Simulation summary

Task: estimate the GGA-PBEsol result for the band of the torsion of OH bonded to Si (one mode per cell) at the reacting site after the step O-HfCl3* + NH3 → O-HfCl2(NH2)* + HCl (earlier: HfCl4 binds at O-H and loses Cl as HCl) on SiO<sub>2</sub>(101) (α-cristobalite, 4.9 single silanols/nm²) (1.6 nm² cell) (remark: such values missed their lab check in r2SCAN+rVV10; the product may have lower forms).
Answer: harmonic wavenumber 954 cm-1

Task: estimate the HSE06 at r2SCAN's lattice result for a C–As defect pair (C<sub>i</sub>–As<sub>Si</sub>) in diamond cubic Si (Fd-3m, no. 227) (charge -1, Cs symmetry, local vibrational mode: the highest of 2).
Answer: harmonic wavenumber (64-site cell, one k-point) 995 cm-1